First-principles data

Formula, Symmetry, System, Functional, Remark, Result
SnSi3C2Ge2, Fmm2, "neutral Li interstitial, 32-atom cell", r²SCAN, "doubtful: the cells may differ in a second way, such as a distortion that only some of them made, so their differences needn't come from the stated change", density of states within about 0.4 eV of the Fermi level 0.218 states/eV per atom
SnNi2As, No. 59, "In_Sn center, 1 out of 8", optB88-vdW, -, density of states within about 0.4 eV of the Fermi level 0.531 states/eV per atom
GaCuTi4N2, No. 187, "Co_Cu center, 1 out of 4", optB86b-vdW, -, density of states within about 0.4 eV of the Fermi level 0.614 states/eV per atom
Pd7Rh, No. 225, "Cu_Rh center, 1 out of 4", HSE06, -, density of states within about 0.4 eV of the Fermi level 0.537 states/eV per atom; spin polarisation near the Fermi level -68.45 %; largest spin moment on one atom 1.658 μB
Ca2Pt4GaSi3, P-4m2, "neutral Si vacancy (4-fold site), 40-atom cell", N12, -, density of states within about 0.4 eV of the Fermi level 0.509 states/eV per atom
ordered Hf0.5Ti2.5VN2, No. 6, "Mo_V center (site 1 of 2), x_Mo = 25%", PBEsol, -, density of states within about 0.4 eV of the Fermi level 0.558 states/eV per atom
L12 TaRh3, Pm-3m, "Nb substituting for Rh, 1 in 24", rMS-RPBEl, -, density of states within about 0.4 eV of the Fermi level 0.576 states/eV per atom
rock-salt InSe, Fm-3m, -, PBEsol+U, -, density of states within about 0.4 eV of the Fermi level 0.436 states/eV per atom
Sn2In3AlMn6Zr, No. 187, -, r²SCAN, -, density of states within about 0.4 eV of the Fermi level 0.589 states/eV per atom; spin polarisation near the Fermi level -33.07 %; largest spin moment on one atom 3.743 μB; energy of mixing from ZrMn6AlSn5 and ZrMn6AlIn5 in the P-6m2 structure 26.35 meV/atom
ZnAgPd3, No. 12, "Au_Ag center, 1 out of 6", r2SCAN+D3(BJ)+SOC, -, density of states within about 0.4 eV of the Fermi level 0.401 states/eV per atom
BiSn2Ba5, No. 140, -, r²SCAN, -, density of states within about 0.4 eV of the Fermi level 0.449 states/eV per atom
InMgSr3, No. 15, -, r²SCAN, -, density of states within about 0.4 eV of the Fermi level 0.689 states/eV per atom
InNiRh2B, No. 123, "V_In^0 center, simulation box of 30 atoms", PBEsol, -, density of states within about 0.4 eV of the Fermi level 0.718 states/eV per atom
Au3Pd4Ti, No. 139, -, PBEsol, -, density of states within about 0.4 eV of the Fermi level 0.531 states/eV per atom
CoAgAl3, P3m1, -, SOGGA, -, density of states within about 0.4 eV of the Fermi level 0.315 states/eV per atom
ZrNiCuAl, F-43m, "Au substituting for Cu, 1 in 8", PBEsol, -, density of states within about 0.4 eV of the Fermi level 0.476 states/eV per atom
ScYTe4, No. 15, -, optPBE-vdW, -, density of states within about 0.4 eV of the Fermi level 0.330 states/eV per atom
CuTiGe, Pnma, -, HSE06, -, density of states within about 0.4 eV of the Fermi level 0.437 states/eV per atom
D019 SnTi3, -, "Li_Sn center, 1 out of 6", PBEsol, -, density of states within about 0.4 eV of the Fermi level 1.172 states/eV per atom
Ag3Sc2, No. 139, "Sc_Ag^0 center (next to 6 Ag and 8 Sc), simulation box of 25 atoms", HSE06, -, density of states within about 0.4 eV of the Fermi level 0.524 states/eV per atom
In3Rh4Sc, No. 12, -, r2SCAN+SOC, -, density of states within about 0.4 eV of the Fermi level 0.436 states/eV per atom
VMo3Se7Te, No. 156, "Sb_Se center (site 4 of 7), 1 out of 21", r2SCAN+D3(BJ), -, density of states within about 0.4 eV of the Fermi level 0.216 states/eV per atom; spin polarisation near the Fermi level -12.57 %; net spin moment of the cell 3.542 μB; largest spin moment on one atom 1.213 μB
Ti3Ru2Rh, P4/mmm, -, r²SCAN, -, density of states within about 0.4 eV of the Fermi level 0.681 states/eV per atom
A15 RhNb3, -, "Hf_Nb center, 1 out of 24", N12, -, density of states within about 0.4 eV of the Fermi level 0.907 states/eV per atom
MoPt12In3, P4/mmm, "neutral In vacancy (site 2 of 2), 32-atom cell", r2SCAN+SOC, -, density of states within about 0.4 eV of the Fermi level 0.700 states/eV per atom
SnRh2RuSc4, No. 166, "Zn_Sn center, 1 out of 4", PBEsol, -, density of states within about 0.4 eV of the Fermi level 0.516 states/eV per atom
Zn6Cu6Mg, No. 191, -, PBEsol, -, density of states within about 0.4 eV of the Fermi level 0.277 states/eV per atom
CrAgTeF2, No. 10, "S_F center, 1 out of 12", PBEsol, -, density of states within about 0.4 eV of the Fermi level 0.279 states/eV per atom; spin polarisation near the Fermi level 55.03 %; net spin moment of the cell 19.56 μB; largest spin moment on one atom 2.786 μB
MgSc2Au, P4/mmm, -, HSEsol, -, density of states within about 0.4 eV of the Fermi level 0.348 states/eV per atom
SnW2TaS8, -, "P_S center (next to 3 W) in a sheet, 1 out of 32", r²SCAN, -, density of states within about 0.4 eV of the Fermi level 0.282 states/eV per atom
gamma-MoC, -, -, MS-B86bl, -, density of states within about 0.4 eV of the Fermi level 0.223 states/eV per atom
Sr5Si2As, No. 69, -, mBEEF, -, density of states within about 0.4 eV of the Fermi level 0.288 states/eV per atom